Simulation summary

[DFT-LDA] YNi4As2 (yttrium nickel arsenide) in P42/mnm, #136, (0 0 1)-oriented surface, 3.7 Å thick: DOS near EF (about ±0.2 eV) = 0.873 states/eV per atom
[HSE06 hybrid DFT] intermetallic Ag2Cu2In in R-3m, #166, (10-11)-oriented surface, 5.0 Å thick: DOS near EF (about ±0.2 eV) = 0.296 states/eV per atom
[DFT (PBEsol)] intermetallic Mg5Rh6Bi, thin film exposing the (010) face, film thickness ~13 Å, {110}-oriented with respect to the parent cubic axes, Zn in place of the outermost Mg: DOS near EF (about ±0.2 eV) = 0.457 states/eV per atom
[DFT (PBEsol)] Zr2N in P-3m1, (10-10) surface, 5.6 Å film: DOS near EF (about ±0.2 eV) = 1.271 states/eV per atom
[BLYP] intermetallic Nb2Co3Zn2 in R-3m, #166, (0001)-oriented surface, 19.0 Å thick: DOS near EF (about ±0.2 eV) = 0.526 states/eV per atom, electron spin polarization in an energy window around EF = 15.64 %, maximum spin magnetic moment on a single atom = 0.853 Bohr magnetons
[HSEsol] Sc5BiSe4 (scandium bismuth selenide) in Immm, #71, (1 0 0)-oriented surface, 7.8 Å thick: DOS near EF (about ±0.2 eV) = 0.368 states/eV per atom
[HISS] VTi3C3N in R3m, #160, (11-20)-oriented surface, 7.5 Å thick: DOS near EF (about ±0.2 eV) = 0.246 states/eV per atom
[HSE06 hybrid DFT] intermetallic La4RuAu in C2/c, #15, (0 1 0)-oriented surface, 12.7 Å thick: DOS near EF (about ±0.2 eV) = 0.812 states/eV per atom
[optB88-vdW] LaFe2C2 (lanthanum iron carbide) in Fddd, #70, (0 1 0)-oriented surface, 6.4 Å thick: DOS near EF (about ±0.2 eV) = 0.697 states/eV per atom
[HSE06 hybrid DFT] intermetallic Sc3Pt2Ga3 in P-62m, #189, (10-10)-oriented surface, 18.3 Å thick: DOS near EF (about ±0.2 eV) = 0.463 states/eV per atom
[OFR2] WRu2Al in P4/mmm, (110) surface, 8.4 Å film: DOS near EF (about ±0.2 eV) = 0.808 states/eV per atom
[HSE06 hybrid DFT] intermetallic RhAu4, thin film exposing the (101) face, ~10 Å slab cut parallel to the {531} planes of the cubic parent structure (remark: doubtful): DOS near EF (about ±0.2 eV) = 0.378 states/eV per atom
[BEEF-vdW] HfNi6Ge6 (hafnium nickel germanide) in P6/mmm, #191, (10-11)-oriented surface, 3.8 Å thick: DOS near EF (about ±0.2 eV) = 1.045 states/eV per atom
[DFT (PBEsol)] intermetallic Nb5W3 in P4/mmm, #123, (1 1 0)-oriented surface, 9.1 Å thick: DOS near EF (about ±0.2 eV) = 0.968 states/eV per atom
[DFT (PBEsol)] ZrPd2Al5 in I4/mmm: DOS near EF (about ±0.2 eV) = 0.205 states/eV per atom, GH = 80.28 GPa, Hill Young's modulus EH = 199.4 GPa, elastic stiffness coefficient c11 = 224.9 GPa, elastic stiffness coefficient c12 = 64.80 GPa, elastic stiffness coefficient c13 = 88.67 GPa
[DFT (PBEsol)] V4AgGaC2 (vanadium silver gallium carbide) in P-6m2, #187, (11-20)-oriented surface, 4.3 Å thick: DOS near EF (about ±0.2 eV) = 0.599 states/eV per atom
[MS-B86bl] ZrZn3 in P63/mmc, (0001) surface, 6.5 Å film (remark: doubtful): DOS near EF (about ±0.2 eV) = 0.608 states/eV per atom
[MS1] Ge2SnTe4 in C2/m, #12, (1 1 0)-oriented surface, 11.6 Å thick: DOS near EF (about ±0.2 eV) = 0.201 states/eV per atom
[r2SCAN meta-GGA] intermetallic Ru2Rh3Pt4 in C2/m, #12: DOS near EF (about ±0.2 eV) = 1.205 states/eV per atom
[r2SCAN-L] PtNiSi (platinum nickel silicide) in P4/nmm, #129, (1 0 0)-oriented surface, 12.4 Å thick: DOS near EF (about ±0.2 eV) = 0.327 states/eV per atom
[HSE06 hybrid DFT] intermetallic Fe2Co3Ga in P-3m1, #164, (10-10)-oriented surface, 10.3 Å thick: DOS near EF (about ±0.2 eV) = 0.162 states/eV per atom, electron spin polarization in an energy window around EF = 56.06 %, maximum spin magnetic moment on a single atom = 3.406 Bohr magnetons
[HSE06+D3(BJ)] ZrV2Te6 in C2/m: DOS near EF (about ±0.2 eV) = 0.303 states/eV per atom, electron spin polarization in an energy window around EF = 15.06 %, maximum spin magnetic moment on a single atom = 1.944 Bohr magnetons
[r2SCAN meta-GGA] MgLaIrGe2 (magnesium lanthanum iridium germanide) in I-4m2, #119, (1 0 0)-oriented surface, 10.4 Å thick: DOS near EF (about ±0.2 eV) = 0.508 states/eV per atom
[r2SCAN+SOC] intermetallic NbCu2 in P6/mmm, #191: DOS near EF (about ±0.2 eV) = 0.277 states/eV per atom, average vF = 5.791 10⁵ m/s